Calculated properties

Calculations on SiCl<sub>4</sub>* → SiCl<sub>3</sub>* + Cl* on the Ni-terminated (100) surface of δ-Ni<sub>2</sub>Si (b < a < c setting) with 5.7 CO/nm² preadsorbed (periodic surface cell of 1.05 square nanometres) with harmonic transition-state theory on RPBE//rev-vdW-DF2 (remark: the layer rearranges into a higher form than its reference, and a lower one may exist; may be too fast, as any rise to the separated fragments isn't counted; the reactant is unbound in this method, so this means little) yield a log10(k<sub>f</sub>/s⁻¹) at 200 °C of -0.9, a log10(k<sub>f</sub>/s⁻¹) at 300 °C of 1.3 and a log10(k<sub>f</sub>/s⁻¹) at 400 °C of 2.9.

Calculations on an O atom (bonded to 3 In and 1 Zn; 3.71 Å from the defect) at interstitial H (charge +1; as a hydroxyl; nearest metals Ga at 2.4 Å, In at 2.6 Å, In at 2.7 Å, Zn at 2.8 Å and In at 3.0 Å) in a-In–Ga–Zn–O with cation ratio In:Ga:Zn = 3:1:1 with r²SCAN (remark: such values missed their lab check; a learned potential made the glass) yield a ¹⁷O NMR quadrupolar coupling parameter C_Q of 2.72 MHz and an asymmetry η<sub>Q</sub> of the quadrupole coupling tensor of 0.56.

Calculations on interstitial O in ZrB2 in P6/mmm (most stable site, O next to 2 B) with r²SCAN (remark: rough, from a coarse k-mesh) yield a defect relaxation volume of 11.7 Å³.

Calculations on SiH2CH3 adsorbed on Si-terminated CoSi2(111) precovered with 0.7 iPr-dad per nm² (1.49 nm² cell, iPr-dad: 1,4-diisopropyl-1,4-diazabutadiene) with RPBE//rev-vdW-DF2 (remark: the same calculation in rev-vdW-DF2 missed its lab check on clean surfaces) yield a reaction energy to form it from the gases CH<sub>4</sub>, SiH<sub>4</sub> and H<sub>2</sub> of 0.06 eV.

Calculations on the transition state for the gas-phase ligand-exchange reaction VCl4 + SiH(CH3)3 → VHCl3 + SiCl(CH3)3 (doublet path) with ωB97X-D3(BJ) yield a r_Si–Cl (forming bond) of 2.46 Å and a Mayer bond index for the forming Si-Cl bond of 0.48.

With HSE06 on r²SCAN geometries, we obtain for an In atom (bonded to 5 O; 3.53 Å from the defect) at an O vacancy holding one H (charge +1; as H on metal; the missing O was bonded to 1 Ga and 3 Zn; nearest metals Ga at 1.7 Å, Zn at 2.0 Å, Zn at 2.1 Å, Zn at 2.6 Å and Zn at 3.4 Å) in amorphous In-Ga-Zn oxide (In:Ga:Zn = 1:3:6) (remark: such values missed their lab check, which had only other elements; a learned potential made the glass; the sign means little, as η is near 1) a nuclear quadrupole interaction constant C_Q(¹¹⁵In) of 150 MHz.

With r²SCAN, we obtain for a Zn atom (bonded to 4 O; 2.45 Å from the defect) at an O vacancy with one H 4.3 Å away (charge +1; as H on metal; the missing O was bonded to 3 Ga and 1 Zn; the metals nearest to the vacant site are Ga at 2.1 Å, Zn at 2.2 Å, Ga at 2.4 Å, Ga at 2.5 Å and Ga at 3.1 Å) in InGaZnO<sub>4</sub> in a low-density amorphous state at 5.53 g/cm³ (remark: not checked against measurements; a learned potential made the glass; the structure isn't a minimum in HSE06; without the cell's charged background, about 0.2 eV higher per unit of positive charge; with the core hole its sign may differ) an initial-state contribution to the Zn 1s binding energy shift from the average over Zn atoms in the defect-free film of 0.01 eV and a Zn 1s binding energy shift without final-state effects, relative to the same atom in the absence of the defect of 0.13 eV.

With r²SCAN+rVV10, we obtain for a short-circuited IrAl(110)/wurtzite AlN(0001)/IrAl(110) capacitor (8 cation planes thick, CsCl-type IrAl strained to fit the film, abrupt single-domain model, polarized from bottom to top, with one N vacancy in the outermost layer at the bottom interface, one per 83 Å², neutral cell, planes counted from the interface that the polarization points away from) (remark: not checked against measurements; the electrode is strained by up to 5.8%; an electrode reconstructed) a layer-resolved out-of-plane cation–anion polar shift (cation layer 1) of 0.53 Å, a layer-resolved out-of-plane cation–anion polar shift (cation layer 2) of 0.59 Å, a layer-resolved out-of-plane cation–anion polar shift (cation layer 3) of 0.59 Å, a layer-resolved out-of-plane cation–anion polar shift (cation layer 4) of 0.59 Å, a layer-resolved out-of-plane cation–anion polar shift (cation layer 5) of 0.59 Å and a layer-resolved out-of-plane cation–anion polar shift (cation layer 6) of 0.59 Å.

Calculations on an O atom (bonded to 2 In, 1 Ga and 1 Zn; 2.99 Å from the defect) at an O vacancy holding one H (charge +1; as H on metal; the missing O was bonded to 1 Ga and 2 Zn; nearest metals Ga at 1.8 Å, Zn at 1.9 Å, Zn at 2.1 Å, Zn at 2.9 Å and Ga at 3.3 Å) in a-In–Ga–Zn–O with cation ratio In:Ga:Zn = 2:1:3 with HSE06 on r²SCAN geometries (remark: such values missed their lab check; a learned potential made the glass) yield a ¹⁷O NMR quadrupolar coupling parameter C_Q of 3.75 MHz.

With r²SCAN on r²SCAN+rVV10 geometries, we obtain for an Al atom (bonded to 3 Cl, and to O of the surface) of intact adsorbed AlCl3 on amorphous SiO<sub>2</sub> with 4.1 F atoms/nm² (coverage 0.69 × 10¹⁴ cm⁻²) (remark: one small patch, and a learned potential made the glass; the surface is metastable, as it has a lower form) a ground-state partial charge on Al from Bader analysis of 2.40 e, a Bader charge on core-ionised Al, counting the hole's positive charge of 2.62 e and a ΔN<sub>Bader</sub> of the adsorbate (core-hole state minus ground state, overestimates charge transfer) of 0.12.

Calculations on diamond(111), with one H on each top C atom, after replacing 4.6 H per nm² by F (in-plane supercell area: 0.88 nm2) with RPBE//r²SCAN+rVV10 (remark: r2SCAN+rVV10 missed its lab check on level shifts) yield a ΔE<sub>vac</sub> vs. the unmodified surface (referenced to the potential deep in the slab) of 1.26 eV.

Calculations on a SnSSe (S-Sn-Se from the bottom) on PtSe<sub>2</sub> bilayer in AbC AbC stacking (site order bottom to top, uppercase = anion, coherently strained layers) with HSE06 on r²SCAN+rVV10 geometries (remark: not checked against measurements) yield a VBM relative to the vacuum level above (at 0.33 of the way from Γ to K) of -5.753 eV, a layer-projected weight of the valence band maximum (VBM) on layer 1 from the bottom of 89 %, a layer-projected weight of the valence band maximum (VBM) on layer 2 from the bottom of 11 %, an E<sub>CBM</sub> at M w.r.t. the vacuum above the top surface of -4.824 eV, a proportion of the conduction-band-edge state localised in layer 1 from the bottom of 5 % and a proportion of the conduction-band-edge state localised in layer 2 from the bottom of 95 %.

With r²SCAN+rVV10//rev-vdW-DF2, we obtain for H<sub>2</sub>O<sub>2</sub> adsorbed on the (111) surface of iridium precovered with 1.9 hfac per nm² (1.61 nm² cell, hfac: hexafluoroacetylacetonate) (remark: the same calculation in rev-vdW-DF2 missed its lab check on clean surfaces; an adsorbed state may be short-lived) a ΔE<sub>ads</sub> (negative for stable adsorption) of -1.21 eV.

With r²SCAN, we obtain for H_i near the SiO<sub>2</sub>/Si(001) interface in model 3 (depth 1.3 Å in amorphous SiO<sub>2</sub> measured from interface 1, 1 Si bonds in the +1 charge state, 1 Si bonds in the -1 charge state, E<sub>F</sub> at VBM(Si), chemical potential from isolated H<sub>2</sub>) (remark: one site in one model; its rebonding leaves an atom further out short of a bond; the H stays a proton, with its electrons on the stack's own atoms; not checked against measurements) a formation energy, charge state 0 of 1.00 eV.

With ωB97M(2) with measured sublimation enthalpies and rev-vdW-DF2's formation energy of the solid, we obtain for the reaction Ni(iPr-dad)2(g) + Al(CH3)3(g) → NiAl(s) + 4 CH3CH(CH3)NCH2(g) + 2/3 CH3CCH(g) + 1/2 C2H4(g) + 1/6 H2(g) (iPr-dad: 1,4-diisopropyl-1,4-diazabutadiene) (remark: the same calculation in ωB97M-V missed its lab check) a 298 K reaction enthalpy of 1.70 eV.

With DD-r²SCAN, we obtain for Ga on Mg's site next to Ti on Mg's site in MgO in Fm-3m (in its lowest form at each charge) (remark: the supercell may bias an open shell's anisotropy; not checked against measurements) a lowest principal elastic dipole moment at charge -1 and E<sub>F</sub> = E<sub>v</sub> (positive sign: defect expands the lattice) of 12.5 eV, an intermediate principal double-force moment of the defect (elastic dipole, positive = expansive), charge -1, Fermi level at the top of the valence band of 19.4 eV and a maximum eigenvalue of the elastic dipole tensor P<sub>ij</sub> for q = -1 and E<sub>F</sub> = E<sub>VBM</sub> (positive = expansive) of 22.9 eV.